Relaxed structures from a DFT study of a neutral N atom on C's site in H-covered diamond(111)

They can include metastable forms, forms that only their symmetry keeps from distorting, and reference structures, such as a clean host or a free molecule. Many lattices were held, and may come from another functional. Learned potentials proposed many of the starting structures, and made any amorphous part.

A slab (191 C, 32 H and 1 N atoms, net moment 1 μB), relaxed in r2SCAN+rVV10 with the first 48 atoms held:
224
Lattice="10.0618 0 0 -5.0309 8.7138 0 0 0 25" pbc="T T F"
H 1.258 0.726 6
H 3.773 0.726 6
H 6.289 0.726 6
H 8.804 0.726 6
H 0 2.905 6
H 2.515 2.905 6
H 5.031 2.905 6
H 7.546 2.905 6
H -1.258 5.083 6
H 1.258 5.083 6
H 3.773 5.083 6
H 6.289 5.083 6
H -2.515 7.261 6
H 0 7.261 6
H 2.515 7.261 6
H 5.031 7.261 6
C 1.258 0.726 7.08
C 3.773 0.726 7.08
C 6.289 0.726 7.08
C 8.804 0.726 7.08
C 0 2.905 7.08
C 2.515 2.905 7.08
C 5.031 2.905 7.08
C 7.546 2.905 7.08
C -1.258 5.083 7.08
C 1.258 5.083 7.08
C 3.773 5.083 7.08
C 6.289 5.083 7.08
C -2.515 7.261 7.08
C 0 7.261 7.08
C 2.515 7.261 7.08
C 5.031 7.261 7.08
C 0 0 7.594
C 2.515 0 7.594
C 5.031 0 7.594
C 7.546 0 7.594
C -1.258 2.179 7.594
C 1.258 2.179 7.594
C 3.773 2.179 7.594
C 6.289 2.179 7.594
C -2.515 4.357 7.594
C 0 4.357 7.594
C 2.515 4.357 7.594
C 5.031 4.357 7.594
C -3.773 6.535 7.594
C -1.258 6.535 7.594
C 1.258 6.535 7.594
C 3.773 6.535 7.594
C 0.001 0 9.135
C 2.516 0 9.135
C 5.032 0 9.135
C 7.547 0 9.135
C -1.257 2.179 9.135
C 1.258 2.178 9.135
C 3.774 2.178 9.135
C 6.289 2.179 9.135
C -2.515 4.357 9.135
C 0 4.357 9.135
C 2.516 4.357 9.135
C 5.032 4.357 9.135
C -3.773 6.535 9.135
C -1.257 6.535 9.135
C 1.258 6.535 9.135
C 3.774 6.535 9.135
C 0.001 1.452 9.65
C 2.516 1.452 9.649
C 5.032 1.452 9.65
C -1.257 3.631 9.65
C 1.258 3.631 9.649
C 3.774 3.631 9.649
C 6.289 3.631 9.65
C 0.001 5.809 9.65
C 2.516 5.809 9.65
C 5.032 5.809 9.65
C -3.772 7.988 9.65
C -1.257 7.988 9.65
C 7.547 1.452 9.65
C -2.515 5.809 9.65
C 1.258 7.988 9.65
C 3.774 7.988 9.65
C 0.001 1.452 11.193
C 2.517 1.452 11.192
C 5.033 1.452 11.193
C 7.548 1.452 11.193
C -1.256 3.631 11.193
C 1.259 3.631 11.192
C 3.775 3.631 11.192
C 6.29 3.631 11.193
C -2.514 5.809 11.193
C 0.001 5.809 11.193
C 2.517 5.81 11.193
C 5.033 5.809 11.193
C -3.772 7.988 11.193
C -1.256 7.988 11.193
C 1.259 7.988 11.193
C 3.775 7.988 11.193
C 1.259 0.726 11.706
C 3.775 0.726 11.706
C 6.29 0.726 11.707
C 8.806 0.726 11.707
C 0.001 2.905 11.706
C 2.517 2.905 11.705
C 5.033 2.905 11.706
C 7.548 2.905 11.707
C -1.256 5.083 11.708
C 1.259 5.083 11.706
C 3.775 5.083 11.706
C 6.29 5.083 11.708
C -2.514 7.262 11.708
C 0.002 7.262 11.707
C 2.517 7.262 11.707
C 5.033 7.262 11.707
C 1.26 0.726 13.247
C 3.776 0.726 13.247
C 6.291 0.726 13.249
C 8.806 0.726 13.249
C 0.002 2.905 13.247
C 2.518 2.905 13.246
C 5.034 2.905 13.247
C 7.549 2.905 13.249
C -1.256 5.083 13.249
C 1.26 5.084 13.247
C 3.776 5.084 13.247
C 6.291 5.083 13.249
C -2.513 7.261 13.249
C 0.002 7.262 13.249
C 2.518 7.262 13.249
C 5.033 7.262 13.249
C 0.002 0 13.762
C 2.518 0 13.761
C 5.034 0 13.762
C 7.549 0 13.763
C -1.256 2.179 13.762
C 1.26 2.178 13.758
C 3.776 2.178 13.758
C 6.292 2.179 13.762
C -2.513 4.357 13.763
C 0.003 4.357 13.761
C 2.518 4.358 13.758
C 5.033 4.357 13.761
C -3.771 6.536 13.763
C -1.255 6.536 13.763
C 1.26 6.536 13.762
C 3.776 6.536 13.762
C 0.003 -0.001 15.302
C 5.035 -0.001 15.302
C 7.55 0 15.303
C -1.255 2.179 15.302
C 1.258 2.177 15.296
C 3.779 2.177 15.296
C 6.293 2.179 15.302
C -2.512 4.357 15.304
C 0.001 4.359 15.302
C 2.519 4.36 15.296
C 5.036 4.358 15.302
C -3.77 6.535 15.304
C -1.255 6.535 15.304
C 1.261 6.536 15.302
C 3.777 6.536 15.302
C -2.512 8.711 15.302
C 0.002 1.452 15.813
C 2.519 1.456 15.805
C 5.036 1.452 15.813
C 7.55 1.452 15.816
C -1.255 3.63 15.816
C 1.264 3.629 15.805
C 3.774 3.629 15.805
C 6.292 3.63 15.817
C -2.512 5.809 15.817
C 0.004 5.81 15.816
C 2.519 5.811 15.813
C 5.034 5.81 15.817
C -3.77 7.988 15.817
C -1.254 7.988 15.816
C 1.261 7.988 15.816
C 3.776 7.988 15.816
C 2.519 1.441 17.34
C 1.251 3.637 17.34
C 3.786 3.636 17.34
C 0.003 1.452 17.359
C 5.035 1.452 17.359
C 7.55 1.452 17.364
C -1.252 3.633 17.363
C 6.29 3.633 17.363
C -2.512 5.809 17.364
C 0.003 5.807 17.363
C 2.519 5.81 17.359
C 5.035 5.806 17.363
C -3.767 7.989 17.363
C -1.257 7.989 17.363
C 1.261 7.988 17.364
C 3.777 7.988 17.364
N 2.519 2.905 17.808
C 1.259 0.736 17.854
C 3.778 0.736 17.854
C 6.292 0.726 17.853
C 8.808 0.726 17.853
C 0.011 2.898 17.854
C 5.027 2.898 17.854
C 7.55 2.902 17.855
C -1.254 5.083 17.855
C 1.27 5.08 17.854
C 3.767 5.08 17.854
C 6.291 5.083 17.855
C -2.512 7.263 17.855
C 0.006 7.263 17.855
C 2.519 7.262 17.853
C 5.032 7.263 17.855
H 2.518 2.905 18.89
H 6.288 0.729 18.958
H 8.811 0.729 18.958
H 1.277 0.752 18.958
H 3.76 0.752 18.958
H 0.034 2.906 18.958
H 5.003 2.905 18.958
H 7.549 2.903 18.96
H -1.252 5.082 18.959
H 1.275 5.056 18.958
H 3.761 5.056 18.958
H 6.289 5.082 18.959
H -2.512 7.264 18.959
H 0.005 7.263 18.96
H 2.518 7.257 18.958
H 5.032 7.263 18.96

A slab (191 C, 32 H and 1 N atoms, net moment 1 μB), relaxed in r2SCAN+rVV10 with the first 48 atoms held:
224
Lattice="10.0618 0 0 -5.0309 8.7138 0 0 0 25" pbc="T T F"
H 1.258 0.726 6
H 3.773 0.726 6
H 6.289 0.726 6
H 8.804 0.726 6
H 0 2.905 6
H 2.515 2.905 6
H 5.031 2.905 6
H 7.546 2.905 6
H -1.258 5.083 6
H 1.258 5.083 6
H 3.773 5.083 6
H 6.289 5.083 6
H -2.515 7.261 6
H 0 7.261 6
H 2.515 7.261 6
H 5.031 7.261 6
C 1.258 0.726 7.08
C 3.773 0.726 7.08
C 6.289 0.726 7.08
C 8.804 0.726 7.08
C 0 2.905 7.08
C 2.515 2.905 7.08
C 5.031 2.905 7.08
C 7.546 2.905 7.08
C -1.258 5.083 7.08
C 1.258 5.083 7.08
C 3.773 5.083 7.08
C 6.289 5.083 7.08
C -2.515 7.261 7.08
C 0 7.261 7.08
C 2.515 7.261 7.08
C 5.031 7.261 7.08
C 0 0 7.594
C 2.515 0 7.594
C 5.031 0 7.594
C 7.546 0 7.594
C -1.258 2.179 7.594
C 1.258 2.179 7.594
C 3.773 2.179 7.594
C 6.289 2.179 7.594
C -2.515 4.357 7.594
C 0 4.357 7.594
C 2.515 4.357 7.594
C 5.031 4.357 7.594
C -3.773 6.535 7.594
C -1.258 6.535 7.594
C 1.258 6.535 7.594
C 3.773 6.535 7.594
C -0.001 0 9.135
C 2.515 0 9.135
C 5.031 0 9.135
C 7.546 0 9.135
C -1.258 2.178 9.135
C 1.257 2.178 9.135
C 3.773 2.179 9.135
C 6.288 2.178 9.135
C -2.516 4.357 9.136
C 0 4.357 9.135
C 2.515 4.357 9.135
C 5.031 4.357 9.135
C -3.773 6.535 9.136
C -1.258 6.535 9.136
C 1.258 6.536 9.135
C 3.773 6.535 9.135
C -0.001 1.452 9.65
C 2.515 1.452 9.649
C 5.031 1.452 9.649
C 7.546 1.452 9.65
C 1.257 3.631 9.649
C 3.773 3.631 9.65
C 0 5.809 9.65
C 2.515 5.809 9.65
C 5.031 5.809 9.65
C -3.774 7.987 9.649
C -1.258 7.988 9.649
C 1.258 7.988 9.649
C 3.773 7.987 9.649
C -1.258 3.631 9.65
C 6.288 3.63 9.65
C -2.516 5.809 9.65
C -0.001 1.452 11.192
C 2.515 1.452 11.192
C 5.03 1.452 11.193
C 7.546 1.452 11.193
C -1.259 3.631 11.193
C 1.257 3.631 11.192
C 3.772 3.631 11.192
C 6.288 3.63 11.194
C -2.516 5.809 11.194
C -0.001 5.809 11.193
C 2.514 5.809 11.192
C 5.03 5.809 11.193
C -3.774 7.987 11.193
C -1.258 7.987 11.192
C 1.257 7.987 11.193
C 3.772 7.987 11.192
C 1.257 0.726 11.706
C 3.772 0.726 11.706
C 6.288 0.726 11.707
C 8.803 0.726 11.706
C -0.001 2.904 11.707
C 2.515 2.904 11.706
C 5.03 2.904 11.707
C 7.546 2.904 11.707
C -1.259 5.083 11.707
C 1.257 5.083 11.707
C 3.772 5.083 11.707
C 6.288 5.083 11.708
C -2.517 7.262 11.707
C -0.001 7.261 11.707
C 2.514 7.261 11.707
C 5.03 7.261 11.707
C 1.255 0.725 13.247
C 3.773 0.726 13.247
C 6.288 0.726 13.248
C 8.802 0.725 13.248
C -0.002 2.905 13.249
C 2.514 2.905 13.247
C 5.03 2.904 13.25
C 7.545 2.904 13.249
C -1.259 5.083 13.249
C 1.256 5.083 13.248
C 3.772 5.083 13.248
C 6.288 5.083 13.249
C -2.517 7.261 13.25
C -0.001 7.261 13.248
C 2.514 7.261 13.249
C 5.029 7.261 13.248
C 2.514 0.001 13.758
C 5.03 -0.001 13.76
C 1.258 2.177 13.758
C 3.77 2.177 13.758
C 6.288 2.178 13.762
C 8.802 2.178 13.762
C -0.002 4.357 13.762
C 2.514 4.358 13.76
C 5.029 4.357 13.762
C 7.545 4.357 13.762
C -1.259 6.535 13.762
C 1.256 6.535 13.762
C 3.771 6.535 13.762
C 6.287 6.535 13.762
C 2.514 8.713 13.762
C 5.028 8.713 13.76
C 7.544 -0.001 15.303
C 1.251 2.181 15.302
C 3.776 2.181 15.302
C 6.288 2.179 15.302
C 8.8 2.179 15.302
C -0.004 4.357 15.302
C 2.513 4.359 15.3
C 5.03 4.357 15.302
C 7.544 4.357 15.302
C -1.26 6.533 15.303
C 1.256 6.535 15.303
C 3.771 6.535 15.303
C 6.287 6.533 15.302
C -2.518 8.708 15.302
C 0 8.713 15.3
C 5.027 8.712 15.301
C -0.004 1.45 15.812
C 2.513 1.452 15.787
C 5.031 1.451 15.812
C 7.544 1.451 15.817
C -1.26 3.63 15.816
C 1.256 3.633 15.812
C 3.771 3.633 15.812
C 6.287 3.631 15.816
C -2.518 5.808 15.816
C -0.001 5.809 15.818
C 2.513 5.81 15.816
C 5.028 5.809 15.817
C -3.778 7.986 15.812
C -1.258 7.986 15.812
C 1.256 7.987 15.816
C 3.77 7.987 15.816
N 2.513 1.452 17.328
C 0.002 1.458 17.356
C 5.025 1.458 17.356
C 7.544 1.454 17.365
C -1.261 3.631 17.362
C 1.252 3.624 17.356
C 3.774 3.624 17.356
C 6.287 3.631 17.363
C -2.518 5.808 17.363
C -0.004 5.808 17.365
C 2.513 5.809 17.363
C 5.03 5.808 17.366
C -3.768 7.987 17.357
C -1.267 7.987 17.356
C 1.255 7.988 17.363
C 3.771 7.987 17.364
C 1.257 0.726 17.841
C 3.77 0.726 17.841
C 2.513 2.903 17.841
C 6.282 0.722 17.857
C 8.806 0.722 17.857
C -0.003 2.905 17.853
C 5.029 2.905 17.853
C 7.544 2.904 17.855
C -1.26 5.082 17.855
C 1.261 5.081 17.857
C 3.765 5.082 17.857
C 6.286 5.083 17.855
C -2.518 7.26 17.853
C -0.001 7.266 17.857
C 2.513 7.261 17.855
C 5.027 7.266 17.857
H 1.334 0.771 18.942
H 3.693 0.771 18.942
H 2.514 2.814 18.942
H 6.277 0.724 18.962
H 8.811 0.725 18.962
H 0.004 2.901 18.958
H 5.023 2.901 18.959
H 7.544 2.906 18.96
H -1.261 5.081 18.96
H 1.261 5.077 18.962
H 3.765 5.077 18.962
H 6.288 5.082 18.96
H -2.517 7.267 18.959
H -0.005 7.269 18.962
H 2.512 7.261 18.96
H 5.032 7.269 18.962

A slab (191 C, 32 H and 1 N atoms, net moment 1 μB), relaxed in r2SCAN+rVV10 with the first 48 atoms held:
224
Lattice="10.0618 0 0 -5.0309 8.7138 0 0 0 25" pbc="T T F"
H 1.258 0.726 6
H 3.773 0.726 6
H 6.289 0.726 6
H 8.804 0.726 6
H 0 2.905 6
H 2.515 2.905 6
H 5.031 2.905 6
H 7.546 2.905 6
H -1.258 5.083 6
H 1.258 5.083 6
H 3.773 5.083 6
H 6.289 5.083 6
H -2.515 7.261 6
H 0 7.261 6
H 2.515 7.261 6
H 5.031 7.261 6
C 1.258 0.726 7.08
C 3.773 0.726 7.08
C 6.289 0.726 7.08
C 8.804 0.726 7.08
C 0 2.905 7.08
C 2.515 2.905 7.08
C 5.031 2.905 7.08
C 7.546 2.905 7.08
C -1.258 5.083 7.08
C 1.258 5.083 7.08
C 3.773 5.083 7.08
C 6.289 5.083 7.08
C -2.515 7.261 7.08
C 0 7.261 7.08
C 2.515 7.261 7.08
C 5.031 7.261 7.08
C 0 0 7.594
C 2.515 0 7.594
C 5.031 0 7.594
C 7.546 0 7.594
C -1.258 2.179 7.594
C 1.258 2.179 7.594
C 3.773 2.179 7.594
C 6.289 2.179 7.594
C -2.515 4.357 7.594
C 0 4.357 7.594
C 2.515 4.357 7.594
C 5.031 4.357 7.594
C -3.773 6.535 7.594
C -1.258 6.535 7.594
C 1.258 6.535 7.594
C 3.773 6.535 7.594
C 0.001 0 9.136
C 2.516 0 9.135
C 5.032 0 9.135
C 7.547 0 9.136
C -1.257 2.179 9.136
C 1.258 2.179 9.136
C 3.774 2.179 9.135
C 6.29 2.179 9.135
C -2.514 4.358 9.135
C 0.001 4.357 9.135
C 2.516 4.357 9.135
C 5.032 4.358 9.135
C -3.772 6.536 9.136
C -1.257 6.536 9.135
C 1.258 6.536 9.135
C 3.774 6.536 9.136
C 2.516 1.453 9.65
C 5.032 1.452 9.649
C 1.258 3.631 9.65
C 3.774 3.631 9.649
C 6.291 3.632 9.649
C 0.001 5.81 9.65
C 2.516 5.81 9.65
C -1.257 7.988 9.65
C 1.259 7.988 9.65
C 0.001 1.453 9.651
C 7.548 1.453 9.65
C -1.256 3.631 9.65
C -2.514 5.81 9.65
C 5.032 5.81 9.65
C -3.772 7.988 9.651
C 3.774 7.988 9.651
C 0.002 1.453 11.195
C 2.517 1.453 11.193
C 5.033 1.453 11.191
C 7.549 1.453 11.193
C -1.255 3.632 11.194
C 1.259 3.631 11.192
C 3.775 3.632 11.191
C 6.293 3.633 11.191
C -2.513 5.811 11.194
C 0.001 5.81 11.192
C 2.517 5.81 11.192
C 5.033 5.811 11.193
C -3.772 7.989 11.195
C -1.256 7.988 11.192
C 1.259 7.988 11.192
C 3.775 7.989 11.194
C 1.259 0.727 11.71
C 3.775 0.726 11.706
C 6.291 0.727 11.706
C 8.806 0.727 11.709
C 0.003 2.905 11.71
C 2.516 2.905 11.706
C 5.036 2.907 11.701
C 7.55 2.906 11.708
C -1.256 5.084 11.708
C 1.259 5.084 11.707
C 3.775 5.084 11.706
C 6.292 5.086 11.708
C -2.514 7.264 11.71
C 0.001 7.262 11.707
C 2.517 7.262 11.707
C 5.033 7.263 11.71
C 3.776 0.728 13.246
C 6.292 0.727 13.246
C 2.519 2.906 13.246
C 5.039 2.909 13.236
C 7.552 2.906 13.249
C -1.255 5.085 13.25
C 1.259 5.084 13.248
C 3.776 5.085 13.246
C 6.293 5.087 13.249
C 0.001 7.262 13.248
C 2.517 7.262 13.248
C 1.259 0.727 13.253
C 8.807 0.727 13.252
C 0.004 2.904 13.253
C -2.514 7.265 13.253
C 5.033 7.264 13.253
C 3.785 2.185 13.744
C 0.002 0.001 13.77
C 2.516 0.005 13.768
C 5.033 0.001 13.759
C 7.548 0 13.761
C -1.252 2.178 13.768
C 1.262 2.176 13.768
C 6.294 2.181 13.755
C -2.511 4.359 13.763
C 0.002 4.357 13.764
C 2.517 4.358 13.759
C 5.036 4.36 13.755
C -3.771 6.541 13.768
C -1.256 6.537 13.764
C 1.258 6.536 13.761
C 3.774 6.536 13.761
C 0 0 15.317
C 2.516 0.006 15.318
C 5.033 0.002 15.297
C 7.545 -0.001 15.301
C -1.251 2.175 15.313
C 1.263 2.176 15.318
C 3.793 2.19 15.269
C 6.295 2.182 15.292
C -2.512 4.359 15.304
C 0.001 4.356 15.304
C 2.518 4.358 15.297
C 5.037 4.361 15.292
C -3.773 6.543 15.313
C -1.258 6.537 15.304
C 1.257 6.535 15.301
C 3.772 6.535 15.301
C 0.006 1.441 15.845
C 2.552 1.473 15.796
C 5.042 1.457 15.798
C 7.545 1.453 15.81
C -1.254 3.629 15.819
C 1.259 3.627 15.814
C 3.783 3.638 15.798
C 6.293 3.634 15.808
C -2.515 5.813 15.819
C 0 5.809 15.817
C 2.514 5.807 15.812
C 5.03 5.808 15.81
C -3.78 7.999 15.845
C -1.26 7.99 15.814
C 1.255 7.987 15.812
C 3.767 7.984 15.818
N 2.664 1.538 17.246
C 5.046 1.46 17.345
C 3.787 3.64 17.345
C -0.04 1.425 17.414
C 7.521 1.451 17.352
C -1.256 3.627 17.366
C 1.263 3.604 17.355
C 6.294 3.634 17.356
C -2.518 5.813 17.367
C -0.005 5.807 17.365
C 2.509 5.8 17.358
C 5.017 5.789 17.352
C -3.817 7.967 17.414
C -1.278 8.005 17.355
C 1.247 7.987 17.358
C 3.749 7.974 17.364
C 6.278 0.728 17.84
C 3.775 0.772 17.795
C 2.556 2.883 17.795
C 5.04 2.91 17.838
C 7.543 2.902 17.845
C 1.261 5.068 17.85
C 3.769 5.073 17.84
C 6.285 5.082 17.845
C -0.012 7.273 17.85
C 2.497 7.251 17.846
C 8.743 0.721 17.852
C -0.001 2.89 17.865
C -1.261 5.081 17.853
C 4.996 7.212 17.852
C -2.529 7.269 17.865
C 1.003 0.58 18.036
H 6.277 0.732 18.947
H 3.684 0.817 18.896
H 2.55 2.782 18.896
H 5.035 2.907 18.945
H 3.773 5.071 18.947
H 8.72 0.72 18.957
H 0.003 2.918 18.971
H 7.537 2.897 18.952
H -1.261 5.081 18.959
H 1.266 5.069 18.956
H 6.277 5.08 18.952
H 4.983 7.192 18.957
H -2.502 7.258 18.971
H -0.008 7.276 18.956
H 2.497 7.251 18.952
H 1.168 0.675 19.11

A slab (191 C, 32 H and 1 N atoms, net moment 1 μB), relaxed in r2SCAN+rVV10 with the first 48 atoms held:
224
Lattice="10.0618 0 0 -5.0309 8.7138 0 0 0 25" pbc="T T F"
H 1.258 0.726 6
H 3.773 0.726 6
H 6.289 0.726 6
H 8.804 0.726 6
H 0 2.905 6
H 2.515 2.905 6
H 5.031 2.905 6
H 7.546 2.905 6
H -1.258 5.083 6
H 1.258 5.083 6
H 3.773 5.083 6
H 6.289 5.083 6
H -2.515 7.261 6
H 0 7.261 6
H 2.515 7.261 6
H 5.031 7.261 6
C 1.258 0.726 7.08
C 3.773 0.726 7.08
C 6.289 0.726 7.08
C 8.804 0.726 7.08
C 0 2.905 7.08
C 2.515 2.905 7.08
C 5.031 2.905 7.08
C 7.546 2.905 7.08
C -1.258 5.083 7.08
C 1.258 5.083 7.08
C 3.773 5.083 7.08
C 6.289 5.083 7.08
C -2.515 7.261 7.08
C 0 7.261 7.08
C 2.515 7.261 7.08
C 5.031 7.261 7.08
C 0 0 7.594
C 2.515 0 7.594
C 5.031 0 7.594
C 7.546 0 7.594
C -1.258 2.179 7.594
C 1.258 2.179 7.594
C 3.773 2.179 7.594
C 6.289 2.179 7.594
C -2.515 4.357 7.594
C 0 4.357 7.594
C 2.515 4.357 7.594
C 5.031 4.357 7.594
C -3.773 6.535 7.594
C -1.258 6.535 7.594
C 1.258 6.535 7.594
C 3.773 6.535 7.594
C -0.001 0 9.135
C 2.515 0 9.135
C 5.031 0 9.135
C 7.546 0 9.135
C -1.258 2.178 9.135
C 1.257 2.178 9.135
C 3.773 2.179 9.135
C 6.288 2.178 9.135
C -2.516 4.357 9.136
C 0 4.357 9.135
C 2.515 4.357 9.135
C 5.031 4.357 9.135
C -3.773 6.535 9.136
C -1.258 6.535 9.136
C 1.258 6.536 9.135
C 3.773 6.535 9.135
C 0 1.452 9.649
C 2.515 1.452 9.649
C 5.03 1.452 9.649
C 7.546 1.452 9.649
C 1.257 3.631 9.649
C 3.773 3.631 9.649
C 0 5.809 9.65
C 2.515 5.809 9.649
C 5.031 5.809 9.65
C -3.774 7.988 9.649
C -1.258 7.988 9.649
C 1.257 7.988 9.649
C 3.773 7.987 9.649
C -1.258 3.631 9.65
C 6.288 3.63 9.65
C -2.516 5.81 9.651
C -0.002 1.452 11.192
C 2.515 1.452 11.191
C 5.03 1.452 11.193
C 7.546 1.452 11.192
C -1.259 3.631 11.194
C 1.257 3.631 11.192
C 3.772 3.631 11.193
C 6.288 3.63 11.194
C -2.516 5.809 11.194
C -0.001 5.809 11.192
C 2.514 5.809 11.192
C 5.03 5.809 11.193
C -3.774 7.987 11.193
C -1.258 7.987 11.192
C 1.257 7.987 11.192
C 3.772 7.987 11.192
C 1.257 0.726 11.705
C 3.772 0.726 11.705
C 6.288 0.726 11.707
C 8.803 0.726 11.706
C 0 2.904 11.707
C 2.515 2.904 11.705
C 5.029 2.903 11.708
C 7.546 2.904 11.707
C -1.259 5.083 11.707
C 1.257 5.083 11.706
C 3.772 5.083 11.707
C 6.287 5.083 11.708
C -2.517 7.263 11.708
C -0.001 7.261 11.707
C 2.514 7.261 11.707
C 5.03 7.261 11.707
C 1.254 0.725 13.246
C 3.774 0.725 13.247
C 6.288 0.725 13.248
C 8.802 0.725 13.248
C 2.514 2.907 13.246
C 7.545 2.905 13.248
C -1.26 5.082 13.249
C 1.256 5.084 13.248
C 3.772 5.083 13.248
C 6.288 5.082 13.248
C -0.001 7.26 13.248
C 2.514 7.261 13.248
C 5.029 7.26 13.248
C -0.004 2.905 13.25
C 5.032 2.905 13.251
C -2.517 7.259 13.251
C 2.514 0.005 13.759
C 1.261 2.175 13.759
C 3.767 2.175 13.759
C 6.287 2.178 13.762
C 8.802 2.177 13.762
C -0.002 4.357 13.762
C 2.514 4.358 13.76
C 5.029 4.357 13.762
C 7.545 4.357 13.763
C -1.259 6.535 13.762
C 1.256 6.535 13.762
C 3.771 6.535 13.762
C 6.286 6.535 13.762
C 0 8.713 13.761
C 2.514 8.713 13.762
C 5.028 8.712 13.761
C 7.544 -0.001 15.302
C 1.243 2.185 15.295
C 3.784 2.185 15.294
C 6.286 2.181 15.301
C 8.802 2.18 15.301
C -0.005 4.355 15.301
C 2.513 4.359 15.3
C 5.031 4.355 15.3
C 7.544 4.356 15.302
C -3.773 6.534 15.301
C -1.262 6.534 15.301
C 1.256 6.535 15.302
C 3.771 6.535 15.302
C -2.518 8.699 15.294
C 0 8.712 15.3
C 5.027 8.712 15.3
C -0.001 1.446 15.819
C 5.027 1.447 15.818
C 7.544 1.45 15.818
N 2.513 1.452 15.806
C -1.26 3.63 15.817
C 1.261 3.632 15.818
C 3.766 3.632 15.818
C 6.287 3.631 15.817
C -2.518 5.808 15.817
C -0.001 5.81 15.818
C 2.513 5.81 15.817
C 5.027 5.81 15.818
C -3.779 7.991 15.819
C -1.256 7.991 15.819
C 1.257 7.986 15.817
C 3.77 7.986 15.817
C -0.003 1.453 17.363
C 2.513 1.452 17.373
C 5.029 1.454 17.363
C 7.544 1.452 17.364
C -1.261 3.631 17.363
C 1.253 3.63 17.363
C 3.772 3.63 17.363
C 6.287 3.631 17.364
C -2.518 5.808 17.363
C -0.003 5.809 17.364
C 2.513 5.809 17.364
C 5.029 5.809 17.364
C -3.774 7.985 17.363
C -1.261 7.986 17.363
C 1.255 7.987 17.364
C 3.771 7.987 17.364
C 1.255 0.725 17.841
C 3.771 0.726 17.841
C 2.513 2.904 17.841
C 6.286 0.725 17.853
C 8.802 0.725 17.853
C -0.003 2.905 17.853
C 5.029 2.904 17.853
C 7.544 2.904 17.853
C -1.26 5.082 17.853
C 1.256 5.083 17.853
C 3.769 5.083 17.853
C 6.286 5.083 17.854
C -2.518 7.26 17.853
C -0.001 7.261 17.853
C 2.513 7.261 17.854
C 5.028 7.261 17.853
H 1.282 0.741 18.947
H 3.744 0.741 18.947
H 2.514 2.873 18.947
H 6.28 0.727 18.958
H 8.808 0.727 18.958
H 0.002 2.902 18.957
H 5.024 2.902 18.958
H 7.544 2.905 18.958
H -1.26 5.082 18.958
H 1.257 5.078 18.958
H 3.769 5.078 18.958
H 6.287 5.083 18.958
H -2.518 7.266 18.958
H -0.006 7.265 18.958
H 2.512 7.261 18.958
H 5.033 7.265 18.958
